Simulation summary

compound & space group & system & method & remark & result \\
\hline
beta-plumbic oxide & P42/mnm, no. 136 & Pt-for-Pb substitution (PtPb), 1 in 8 & DFT (PBEsol) & doubtful: the cell isn't fully relaxed & substitution energy 1.0 eV \\
InGaAl8As4Sb6 & Pm, no. 6 & - & mTASK & - & harmonic mean of the directional hole effective masses 0.231 m_0; median ħω of optical transitions 5.232 eV \\
Ag4Al5(100) surface & P-1, no. 2 & 4.0 Å film & HSE06 hybrid DFT & doubtful: it includes the strain energy of another functional's geometry & surface energy γ 1.0 J/m² \\
Al3GaSb3As & R3m & - & r2SCAN meta-GGA & - & polycrystalline longitudinal sound velocity 4.906 km s⁻¹; vt (polycrystal) 2.829 km s⁻¹; Debye temperature from elastic constants 309.3 K \\
Tl2ReCl6 & Fm-3m, no. 225 & Zn-for-Tl substitution (ZnTl), 1 in 8 & SCAN+rVV10 & not the ground state; doubtful: it includes the strain energy of another functional's geometry & substitution energy 2.6 eV \\
In3GaAsSb3(11-20) surface & R3m, no. 160 & 6.7 Å film & HSE06 hybrid DFT & - & theoretical lowest direct bandgap 1.055 eV \\
Cs5Br3I2 & C2/m, no. 12 & Se-for-I substitution (SeI), 1 in 6 & DD-r2SCANH & - & theoretical HOMO-LUMO energy gap ΔEHL 3.914 eV; total magnetic moment per cell 1 μB; maximum local spin moment 0.519 μB \\
Ag2AlGaS2Te2 & C2, no. 5 & - & AM05 & - & formation energy per atom -0.4 eV per atom \\
Pd12AgSn3 & P4/mmm, no. 123 & In-for-Sn substitution (InSn) (site 1 of 2), 1 in 6 & DFT (PBEsol) & - & DOS near EF (about ±0.4 eV) 0.735 states/eV per atom \\
Cr2Al3(001) surface & P4132, no. 213 & 12.9 Å film & DFT (PBEsol) & doubtful & surface energy γ 2.0 J/m² \\
Si3C2Ge & Pmn21, no. 31 & neutral C self-interstitial (C_i), 24-atom cell & optB86b-vdW & - & DOS near EF (about ±0.4 eV) 0.145 states/eV per atom \\
Hf5C4N & I4/m, no. 87 & - & DFT (PBEsol) & - & formation energy per atom -1.2 eV per atom \\
CdGa4O7 & C2/c, no. 15 & - & DD-r2SCANH & - & theoretical max. energy gap near EF 5.275 eV; theoretical HOMO-LUMO energy gap ΔEHL 5.275 eV \\
Ta3MoAs3P & Cm & neutral Ta vacancy (site 3 of 3), 24-atom cell & HSE06 hybrid DFT & - & DOS near EF (about ±0.4 eV) 0.276 states/eV per atom \\
Ir3RhSi4 & Pm, no. 6 & neutral missing Si atom (VSi) (site 3 of 4), 32-atom cell, from the pure elements & HSE06 hybrid DFT & doubtful: it includes the strain energy of another functional's geometry & energy of formation 3.8 eV \\
WRu3CoSi5 & P4mm & (110) surface, 6.2 Å film & r2SCAN meta-GGA & - & DOS near EF (about ±0.2 eV) 0.577 states/eV per atom \\